Computed values

compound  space group  case  theory  remark  result
Ca2SnO4 (calcium orthostannate)  #55  -  r2SCAN with independent particles and HSE06's gap, where absorption reaches 1 per μm  by direct transitions alone, 0.18 eV above the indirect gap  E(α = 1 μm⁻¹) 4.73 eV
Sc2MoO6 (scandium molybdenum oxide)  #150  gap: own, wavelength: 589, thickness: 500  r2SCAN with independent particles and r2SCANh's gap, at 589 nm  -  refractive index at 589 nm (for photon energies below the direct gap) 2.441; birefringence at 589 nm (if below the direct band gap) 0.033
Ca3Al2O6 (tricalcium aluminate)  #161  -  r²SCAN  -  compression modulus 104 GPa
SrLa2Se4  I-42d  -  r²SCAN  -  mean atomic volume 27.5 Å3/atom